HSE run on alpha-quartz silicon dioxide, Ag at an interstitial site (Agᵢ), overall spin moment 1 μB when the defect charge is 0, 0 μB when it is -1, metastable arrangement when it is -1 (remark: one charge is never the lowest (negative U); such values missed their lab check) finished: energy released on relaxing charge state 0 from the equilibrium geometry of charge state -1 to its own = 1.35 eV, Huang–Rhys factor in charge state 0, starting from the geometry of charge state -1 = 34, energy of the effective phonon mode at charge 0, 1D configuration coordinate for the 0/-1 transition = 32 meV, energy released on relaxing charge state -1 from the equilibrium geometry of charge state 0 to its own = 1.39 eV, Huang–Rhys factor in charge state -1, starting from the geometry of charge state 0 = 32, energy of the effective phonon mode at charge -1, 1D configuration coordinate for the 0/-1 transition = 36 meV
HSE run on monoclinic hafnia (P2₁/c), Hf-site Ni (NiHf), M_tot = 2 μ_B at q = -2, M_tot = 1 μ_B at q = -3 (remark: from an extrapolated curve; such values missed their lab check) finished: energy released on relaxing charge state -3 from the equilibrium geometry of charge state -2 to its own = 1.51 eV
HISS run on beta-silicon nitride (P6₃/m), C at an interstitial site (Cᵢ), overall spin moment 1 μB when the defect charge is -1, 0 μB when it is -2, metastable arrangement when it is -1 (remark: such values missed their lab check) finished: energy released on relaxing charge state -1 from the equilibrium geometry of charge state -2 to its own = 1.50 eV, Huang–Rhys factor in charge state -1, starting from the geometry of charge state -2 = 38, energy of the effective phonon mode at charge -1, 1D configuration coordinate for the -1/-2 transition = 35 meV, energy released on relaxing charge state -2 from the equilibrium geometry of charge state -1 to its own = 1.40 eV, Huang–Rhys factor in charge state -2, starting from the geometry of charge state -1 = 25, energy of the effective phonon mode at charge -2, 1D configuration coordinate for the -1/-2 transition = 52 meV
HSE run on IGZO (P2/m), Zn antisite on the Ga site (ZnGa), ordered cations, spin moment of 2 μB in the +1 charge state and 1 μB in the 0 charge state, with the +1 state in a metastable geometry (remark: from an extrapolated curve; such values missed their lab check) finished: energy released on relaxing charge state +1 from the equilibrium geometry of charge state 0 to its own = 0.60 eV, Huang–Rhys factor in charge state +1, starting from the geometry of charge state 0 = 20
HSE run on alpha-Al2O3 (R-3c), P on O's site, net spin 0 μB at charge +1 and 1 μB at charge 0 (remark: a lower electronic state was found; such values missed their lab check) finished: energy released on relaxing charge state +1 from the equilibrium geometry of charge state 0 to its own = 1.93 eV, Huang–Rhys factor in charge state +1, starting from the geometry of charge state 0 = 29, energy of the effective phonon mode at charge +1, 1D configuration coordinate for the +1/0 transition = 62 meV, energy released on relaxing charge state 0 from the equilibrium geometry of charge state +1 to its own = 3.17 eV, Huang–Rhys factor in charge state 0, starting from the geometry of charge state +1 = 63, energy of the effective phonon mode at charge 0, 1D configuration coordinate for the +1/0 transition = 47 meV
HISS run on zinc-blende SiGe (F-43m), Pd on Si's site, an ordered alloy, net spin 1 μB at charge +1 and 0 μB at charge 0 (remark: the same atoms are lower as another defect; the spin is unsure; a lower electronic state was found; such values missed their lab check) finished: energy released on relaxing charge state +1 from the equilibrium geometry of charge state 0 to its own = 0.16 eV, Huang–Rhys factor in charge state +1, starting from the geometry of charge state 0 = 16, energy of the effective phonon mode at charge +1, 1D configuration coordinate for the +1/0 transition = 10 meV, energy released on relaxing charge state 0 from the equilibrium geometry of charge state +1 to its own = 0.24 eV, Huang–Rhys factor in charge state 0, starting from the geometry of charge state +1 = 19, energy of the effective phonon mode at charge 0, 1D configuration coordinate for the +1/0 transition = 12 meV
HISS run on diamond cubic Si (Fd-3m), interstitial Mn, net spin 5 μB at charge +2 and 4 μB at charge +1 (remark: such values missed their lab check) finished: energy released on relaxing charge state +2 from the equilibrium geometry of charge state +1 to its own = 0.09 eV, Huang–Rhys factor in charge state +2, starting from the geometry of charge state +1 = 3.1, energy of the effective phonon mode at charge +2, 1D configuration coordinate for the +2/+1 transition = 30 meV, energy released on relaxing charge state +1 from the equilibrium geometry of charge state +2 to its own = 0.08 eV, Huang–Rhys factor in charge state +1, starting from the geometry of charge state +2 = 2.8, energy of the effective phonon mode at charge +1, 1D configuration coordinate for the +2/+1 transition = 30 meV
HSE run on wurtzite gallium(III) nitride, Ga-site Na (NaGa), M_tot = 3 μ_B at q = +1, M_tot = 2 μ_B at q = 0 (remark: the spin is unsure; such values missed their lab check) finished: energy released on relaxing charge state +1 from the equilibrium geometry of charge state 0 to its own = 0.42 eV, Huang–Rhys factor in charge state +1, starting from the geometry of charge state 0 = 10, energy of the effective phonon mode at charge +1, 1D configuration coordinate for the +1/0 transition = 32 meV, energy released on relaxing charge state 0 from the equilibrium geometry of charge state +1 to its own = 0.43 eV, Huang–Rhys factor in charge state 0, starting from the geometry of charge state +1 = 9.7, energy of the effective phonon mode at charge 0, 1D configuration coordinate for the +1/0 transition = 35 meV
HSE run on HZO (Pc), Hf-site Cu (CuHf), M_tot = 2 μ_B at q = -1, M_tot = 1 μ_B at q = -2 (remark: such values missed their lab check) finished: energy released on relaxing charge state -1 from the equilibrium geometry of charge state -2 to its own = 0.94 eV, Huang–Rhys factor in charge state -1, starting from the geometry of charge state -2 = 19, energy of the effective phonon mode at charge -1, 1D configuration coordinate for the -1/-2 transition = 43 meV, energy released on relaxing charge state -2 from the equilibrium geometry of charge state -1 to its own = 1.00 eV, Huang–Rhys factor in charge state -2, starting from the geometry of charge state -1 = 23, energy of the effective phonon mode at charge -2, 1D configuration coordinate for the -1/-2 transition = 37 meV
HSE run on hexagonal lanthana (P3̄m1), La-site Mn (MnLa), M_tot = 2 μ_B at q = +4, M_tot = 1 μ_B at q = +3 (remark: the spin is unsure; may be a broken-symmetry spin state; such values missed their lab check) finished: energy released on relaxing charge state +4 from the equilibrium geometry of charge state +3 to its own = 0.94 eV, Huang–Rhys factor in charge state +4, starting from the geometry of charge state +3 = 40, energy of the effective phonon mode at charge +4, 1D configuration coordinate for the +4/+3 transition = 18 meV, energy released on relaxing charge state +3 from the equilibrium geometry of charge state +4 to its own = 1.18 eV, Huang–Rhys factor in charge state +3, starting from the geometry of charge state +4 = 48, energy of the effective phonon mode at charge +3, 1D configuration coordinate for the +4/+3 transition = 20 meV
HISS run on 4H-silicon carbide, Si-site Mn (MnSi), h configuration on the Si sublattice, M(q = +1) = 2 μ_B, M(q = 0) = 3 μ_B (remark: such values missed their lab check) finished: energy released on relaxing charge state +1 from the equilibrium geometry of charge state 0 to its own = 0.33 eV, Huang–Rhys factor in charge state +1, starting from the geometry of charge state 0 = 4.9, energy of the effective phonon mode at charge +1, 1D configuration coordinate for the +1/0 transition = 58 meV, energy released on relaxing charge state 0 from the equilibrium geometry of charge state +1 to its own = 0.36 eV, Huang–Rhys factor in charge state 0, starting from the geometry of charge state +1 = 5.1, energy of the effective phonon mode at charge 0, 1D configuration coordinate for the +1/0 transition = 63 meV
DD-r2SCAN run on ZB gallium(III) arsenide, Ga-site Cr (CrGa), M_tot = 3 μ_B at q = 0, M_tot = 4 μ_B at q = -1 (remark: such values missed their lab check) finished: energy released on relaxing charge state 0 from the equilibrium geometry of charge state -1 to its own = 0.13 eV, Huang–Rhys factor in charge state 0, starting from the geometry of charge state -1 = 9.2, energy of the effective phonon mode at charge 0, 1D configuration coordinate for the 0/-1 transition = 13 meV, energy released on relaxing charge state -1 from the equilibrium geometry of charge state 0 to its own = 0.13 eV, Huang–Rhys factor in charge state -1, starting from the geometry of charge state 0 = 8.9, energy of the effective phonon mode at charge -1, 1D configuration coordinate for the 0/-1 transition = 13 meV
HSE run on C (Fd-3m), Ru on C's site, net spin 0 μB at charge 0 and 1 μB at charge -1 (remark: such values missed their lab check) finished: energy released on relaxing charge state 0 from the equilibrium geometry of charge state -1 to its own = 0.35 eV, Huang–Rhys factor in charge state 0, starting from the geometry of charge state -1 = 10, energy of the effective phonon mode at charge 0, 1D configuration coordinate for the 0/-1 transition = 35 meV, energy released on relaxing charge state -1 from the equilibrium geometry of charge state 0 to its own = 0.28 eV, Huang–Rhys factor in charge state -1, starting from the geometry of charge state 0 = 8.9, energy of the effective phonon mode at charge -1, 1D configuration coordinate for the 0/-1 transition = 31 meV
DD-RSH-CAM run on In₃AlAs₄ (P4̄3m), In-site Cr (CrIn), chemically ordered alloy (remark: unreliable, as a larger cell changes the relaxation energy greatly; this method missed its lab check on levels) finished: relaxation energy E_rel (electron capture, initial charge 0) = 0.23 eV, average phonon energy ⟨ħω⟩ for electron trapping at a defect of charge 0 = 24 meV
DD-r2SCAN run on hafnium orthosilicate (I4₁/amd), O vacancy (VO), M_tot = 0 μ_B at q = -2, M_tot = 1 μ_B at q = -3 (remark: the spin is unsure; a lower electronic state was found; such values missed their lab check) finished: energy released on relaxing charge state -2 from the equilibrium geometry of charge state -3 to its own = 0.97 eV, Huang–Rhys factor in charge state -2, starting from the geometry of charge state -3 = 20, energy of the effective phonon mode at charge -2, 1D configuration coordinate for the -2/-3 transition = 40 meV, energy released on relaxing charge state -3 from the equilibrium geometry of charge state -2 to its own = 0.90 eV, Huang–Rhys factor in charge state -3, starting from the geometry of charge state -2 = 18, energy of the effective phonon mode at charge -3, 1D configuration coordinate for the -2/-3 transition = 39 meV
HSE run on monoclinic zirconium dioxide (P2₁/c), Zr-site Hg (HgZr), M_tot = 1 μ_B at q = -1, M_tot = 0 μ_B at q = -2 (remark: one charge is never the lowest (negative U); such values missed their lab check) finished: energy released on relaxing charge state -1 from the equilibrium geometry of charge state -2 to its own = 0.82 eV, Huang–Rhys factor in charge state -1, starting from the geometry of charge state -2 = 25, energy of the effective phonon mode at charge -1, 1D configuration coordinate for the -1/-2 transition = 25 meV, energy released on relaxing charge state -2 from the equilibrium geometry of charge state -1 to its own = 0.97 eV, Huang–Rhys factor in charge state -2, starting from the geometry of charge state -1 = 30, energy of the effective phonon mode at charge -2, 1D configuration coordinate for the -1/-2 transition = 26 meV
HSE run on zinc-blende indium(III) phosphide, Co at an interstitial site (Coᵢ) (remark: a lower state may be missing; unreliable, as a larger cell changes the relaxation energy greatly; this method missed its lab check on levels) finished: relaxation energy E_rel (electron capture, initial charge +2) = 0.17 eV, average phonon energy ⟨ħω⟩ for electron trapping at a defect of charge +2 = 32 meV
r²SCAN run on cubic indium(III) oxide, In vacancy (VIn), In site surrounded by 6 O atoms averaging 2.18 Å away, m_tot(q = -2) = 1 μB, m_tot(q = -3) = 0 μB, q = -2 not in its ground-state configuration (remark: one charge is never the lowest (negative U); such values missed their lab check) finished: energy released on relaxing charge state -2 from the equilibrium geometry of charge state -3 to its own = 0.35 eV, Huang–Rhys factor in charge state -2, starting from the geometry of charge state -3 = 7.5, energy of the effective phonon mode at charge -2, 1D configuration coordinate for the -2/-3 transition = 30 meV, energy released on relaxing charge state -3 from the equilibrium geometry of charge state -2 to its own = 0.41 eV, Huang–Rhys factor in charge state -3, starting from the geometry of charge state -2 = 8.6, energy of the effective phonon mode at charge -3, 1D configuration coordinate for the -2/-3 transition = 34 meV